Simulation summary

compound & space group & functional & width of the energy range where the principal components of Re ε differ in sign [eV] & average interband ε₂ between 800 and 2500 nm \\
\hline
YSc$_4$S$_4$ & C2/m & DFT (r2SCAN) & 0.00 & 35 \\
CaRh$_2$Bi$_2$ & P2$_1$/m & DFT (r2SCAN) & 0.00 & 37 \\
ZnGa$_3$Al$_{12}$ & P4/mmm & DFT (r2SCAN) & 0.00 & 56 \\
nickelphosphide (trinickel phosphide) & - & DFT (r2SCAN) & 0.00 & 40 \\
La3Cu4In2 & C2/m & DFT (r2SCAN) & 0.00 & 39 \\
BaAu$_3$Ga$_4$ & P4/mmm & DFT (r2SCAN) & 0.00 & 37 \\
Ti$_4$VH$_{10}$ & I4/m & DFT (r2SCAN) & 0.00 & 34 \\
LaAg8Ga4 & I4/mmm & DFT (r2SCAN) & 0.00 & 48 \\
Ti2Pd9Ag & P4/mmm & DFT (r2SCAN) & 0.00 & 34 \\
Sc$_5$Rh$_2$ & C2/c & DFT (r2SCAN) & 0.00 & 34 \\
Y2MnRuSi2 & P-4m2 & DFT (r2SCAN) & 0.00 & 26 \\
BaGdCo$_2$O$_5$ & P4/mmm & r²SCAN+U & 0.93 & 1.2 \\
SrRh$_2$Al$_5$ & Immm & DFT (r2SCAN) & 0.00 & 41 \\
SrNbO3 & Imma & DFT (r2SCAN) & 0.00 & 0.29 \\
UNi$_2$Si$_2$ & I4/mmm & DFT (r2SCAN) & 0.00 & 36 \\
SrMgZn$_{11}$ & C2/m & DFT (r2SCAN) & 0.00 & 65 \\